Computed values

Formula & Space group & Functional & E$_f$ [eV per atom] \\
\hline
ordered SnTe$_{0.5}$Se$_{0.5}$ & R3m, No. 160 & r2SCAN+rVV10 & -0.4 \\
TiMnCoGe & F-43m, No. 216 & r2SCAN meta-GGA & -0.3 \\